formula & space group & case & method & remark & result \\
\hline
glassy Ga2O3 & - & O atom (bonded to 3 Ga; 3.40 Å from the defect) at interstitial H (charge +1; as a hydroxyl; nearest metals Ga at 2.3 Å, Ga at 2.4 Å, Ga at 2.5 Å, Ga at 2.7 Å and Ga at 3.1 Å) & DFT-r2SCAN & such values missed their lab check; a learned potential made the glass & quadrupole coupling C_Q of ¹⁷O 7.10 MHz; field-gradient asymmetry η 0.48 \\
bare Mo(110) & - & F atom (bonded to Si) of intact adsorbed SiF4, coverage 0.89 per nm² & r2SCAN+rVV10 & at best metastable, as a reacted form is lower & bond length F-Si 1.59 Å; height above the adsorbate-free surface's top heavy atom 3.6 Å \\
reaction SnF(OH)3(g) → Sn(OH)3(g) + F(g) & - & - & B2GP-PLYP-D3(BJ)//ωB97X-D3(BJ) & not checked against measurements & bond dissociation energy at 0 K 4.77 eV \\
amorphous SiO2 with 4.1 OH per nm² & - & band of the rock of CH3 bonded to Si (the highest in wavenumber of 3 such; 2 modes per cell) at the reacting site before the step O-H* + O-SiMe2(NMe2)* → (O)2SiMe2* + HNMe2 (earlier: SiMe2(NMe2)2 binds at O-H and loses NMe2 as HNMe2), 1.5 nm² cell & r2SCAN+rVV10 & not checked against measurements; one small patch, and a learned potential made the glass & infrared intensity (per cell, field normal to the surface) 39 km/mol \\
amorphous mixed oxide of indium, gallium and zinc in the atomic proportions 1:4:1 & - & O atom (bonded to 1 In and 2 Ga; 3.01 Å from the defect) at an O vacancy (charge 0; the missing O was bonded to 1 In and 2 Ga; nearest metals Ga at 1.3 Å, Ga at 1.7 Å, In at 2.5 Å, Ga at 3.1 Å and Ga at 3.4 Å) & DFT-r2SCAN & not checked against measurements; a learned potential made the glass; with the core hole its sign may differ & initial-state O 1s binding-energy shift (relative to its element's mean in the defect-free film) -0.30 eV; initial-state O 1s binding-energy shift (relative to the same atom without the defect) 0.15 eV \\
one Zr atom on free-standing monolayer 1H-MoS2 with a 21.8° tilt boundary of pentagons and heptagons, with S-S bonds & - & at its deepest site & r2SCAN+rVV10 & the spin state depends on the k-mesh & Hirshfeld moment of Zr 0.06 μB; net spin moment 4 μB \\
germanium dangling bond with two Ge neighbors and one O neighbor, near the interface between Ge(001) and Al2O3 & - & 0.9 Å into the Ge from interface 1, the upper (001) face of Ge against Al2O3, total charge +1, reaction: Ge-H + H on an anion → bare Ge + H2 & DFT-r2SCAN & one path at one site in one model; not checked against measurements & energy of the initial state relative to the neutral dangling bond alone, H2 in the gas and a hole at the valence edge of Ge -0.86 eV; energy of the transition state relative to the neutral dangling bond alone, H2 in the gas and a hole at the valence edge of Ge 0.80 eV \\
heavily cadmium-doped GaN (P63mc, 2.78% of the gallium replaced, 1.2×10²¹ dopant atoms/cm³) & - & periodic array of neutral dopants, at the undoped r2SCAN lattice, no spin-orbit coupling & DFT-r2SCAN & not checked against measurements; its carriers are neither clearly free nor bound & shift of the conduction band edge on doping (aligned at the host's cores) 0.029 eV; spectral weight kept by the conduction band edge 99 %; share of the conduction band edge on Cd 1.4 %; spin splitting of the conduction band edge (minority minus majority) 0.020 eV \\
bare Si(100), with buckled dimers (p(2×2)) & - & one impact of a neutral 50 eV Ar atom, incident at 75° from the normal, on a line that passes 1.56 Å from Si at the top and 1.55 Å from Si 0.7 Å below the top, slab at 0 K, depths below the host's highest atom, negative above it & r2SCAN molecular dynamics & one trajectory, not a mean & gain in potential energy (at 132.9 fs) 3.50 eV; gain in potential energy (at 173.7 fs) 3.27 eV \\
the gas-phase dissociative ionization e⁻ + Pt(CO)2(OH2) → Pt(CO)2⁺ + H2O + 2 e⁻ & - & - & ωB97M-V//ωB97X-D3(BJ) & not checked against measurements & thermochemical threshold energy at 0 K 8.80 eV \\
a (101) superlattice of rutile TiO2 and GeO2 & - & 2 and 1 cation planes in turn, stress-free, space group P21/c, the ideal rutile cell's axes & PBEsol on r2SCAN+rVV10 geometries & not checked against measurements & mean Born effective charge of O along a -2.59 e; mean Born effective charge of O along b -2.69 e; mean Born effective charge of O along c -3.09 e \\
a single Ir adatom on bare NiSi(010), in the setting Pnma, whose b is the shortest axis & - & - & transition-state theory on RPBE with r2SCAN+rVV10's prefactor & the same calculation in r2SCAN+rVV10 missed its lab check on barriers; the adatom is metastable, as it's lower once it enters or rearranges the surface; probably depends on the cell's size; the thin slab distorts; the surface is metastable, as it has a lower form & rate per path of hopping in the second easiest direction (25 °C) 6.8e-37 s⁻¹; rate per path of hopping in the second easiest direction (100 °C) 4.3e-27 s⁻¹; rate per path of hopping in the second easiest direction (250 °C) 6.5e-16 s⁻¹; rate per path of hopping in the second easiest direction (400 °C) 1e-09 s⁻¹ \\
β-Si3N4(0001) surface bearing 6.0 NH2 and 6.0 NH per nm², with 2.7 HF per nm² adsorbed & - & 1.50 nm² cell & r2SCAN+rVV10 & - & mean Bader charge (added H bonded to 1 N) 0.40 e; mean H-N bond length (added H bonded to 1 N) 1.019 Å \\
SiICH3* dissociation to CH3* + SiI* on TaSi2(10-12)-Si & - & - & harmonic transition-state theory on RPBE//rev-vdW-DF2 & the surface itself rearranges & log10 of the forward rate constant in s⁻¹ (200 °C) 1.8; log10 of the forward rate constant in s⁻¹ (300 °C) 3.6; log10 of the forward rate constant in s⁻¹ (400 °C) 4.8; log10 of the backward rate constant in s⁻¹ (300 °C, per site at unit coverages) 1.0 \\
wurtzite AlN with 16.7% La on the cation sublattice & - & (0001) film at 0% biaxial strain, one quasi-random Al40La8N48 cell & r2SCAN+rVV10 & - & effective coordination number of Al 3.9; mean bond length of Al 1.915 Å; effective coordination number of La 4.1; mean bond length of La 2.339 Å; effective coordination number of N 3.5; mean bond length of N 1.924 Å \\
MoSi2 & I4/mmm & Re on Si's site & RPBE + defect scattering theory & not checked against measurements; only the initial slope, as a whole at.% may add far less; may not be converged with the cell's size; spin-orbit coupling would change it & residual resistivity in the dilute limit (averaged over directions) 99.5 μΩ cm per at.% \\
amorphous mixed oxide of indium, gallium and zinc in the atomic proportions 2:1:1 & - & O atom (bonded to 1 In, 2 Ga and 1 Zn; 3.17 Å from the defect) at interstitial H (charge +1; as a hydroxyl; nearest metals Ga at 2.3 Å, Zn at 2.5 Å, In at 2.7 Å, Ga at 2.7 Å and Zn at 2.8 Å) & DFT-r2SCAN & such values missed their lab check; a learned potential made the glass & quadrupole coupling C_Q of ¹⁷O 2.84 MHz; field-gradient asymmetry η 0.61 \\
scandium trialuminide & No. 221 & Cu on Al's site at the antiphase boundary on (111), with a shift of 1/2[1-10] & r2SCAN (VASP) & not checked against measurements & segregation energy (on the site nearest the fault plane, negative if bound) 0.260 eV; segregation energy (on the lowest site near the fault, negative if bound) 0.135 eV; change in the fault energy per 1% of sites (of the Al sites, estimated for a dilute random solution) 11.6 mJ/m² \\
reaction 3 Mo(N(CH3)2)4(g) + SiH3CH3(g) → Mo3Si(s) + 12 CH3NCH2(g) + 7 H2(g) + CH4(g) & - & - & RPBE//rev-vdW-DF2 & this method missed its lab check, putting depositions too far uphill & electronic reaction energy 5.46 eV; reaction free energy with each gas at 1 bar (200 °C) -7.49 eV; reaction free energy with each gas at 1 bar (300 °C) -9.77 eV; reaction free energy with each gas at 1 bar (400 °C) -12.06 eV \\
indium gallium zinc oxide & No. 160 & vanadium substitutional on Ga, ordered model, charge +2, no free-carrier scattering, 1e20 defects/cm³, averaged over directions & PBEsol (partly with r2SCAN force constants) + T-matrix and Boltzmann transport & the same calculation in r2SCAN missed its lab check on dopants that give free carriers; the defect's scattering is probably a little low; the real, disordered material conducts heat much less well & lattice thermal conductivity at 300 K (with only the defect's force-constant change) 21.1 W/(m K) \\
gallium phosphide & No. 216 & Al on Ga's site at the antiphase boundary on (110), after sliding sideways from the ideal structure, charge 0, relative to its site in the bulk & r2SCAN (VASP) & not checked against measurements & site energy (0.9 Å from the fault's middle, beside 3 P and 1 Ga) 0.329 eV; site energy (2.9 Å from the fault's middle, beside 4 P) 0.012 eV; site energy (4.9 Å from the fault's middle, beside 4 P) 0.003 eV; site energy (6.8 Å from the fault's middle, beside 4 P) 0.000 eV \\
zinc-blende GeSi & F-43m & Zn on Si's site & DD-RSH-CAM & a further charge may be stable & highest stable charge 0.00 e; lowest stable charge -2 e \\
Si44N62H26 model of a-SiN:H with 20% hydrogen content & - & one NO molecule, at one cell's bottleneck, centred 1.28 Å from the nearest atom of the undisturbed glass, closest contact O to H 2.04 Å & PBE0-D3(BJ) on r2SCAN+rVV10 geometries & not checked against measurements; the glass is a bond-switching model; the search can miss sites where the gas takes an electron or reacts; for the intact gas, which may also react with the glass; the gas reacts beyond the saddle & barrier to permeation (highest point of the easiest path through the glass, relative to the free gas) 2.72 eV; barrier to diffusion (highest point of the easiest path through the glass, relative to the lowest site) 3.11 eV \\
aqueous Ga(OH)2(H2O)-AsH2 + OH⁻ reaction (Ga–As cleavage, GaAs cluster model) & - & 2 further explicit waters, etchant at 1 mol/L, an alternative to the lowest path found, hydrolysis & r2SCAN-D4/SMD//B3LYP-D4 & this method missed its lab check; the metal has fewer neighbors than in many solids, so may react far more easily than its film; the metal may hold too few waters; ωB97M-V's barriers on metals are below measured ones & Gibbs energy barrier at 25 °C (largest rise from the reactants or any minimum reached first) 114.1 kJ/mol \\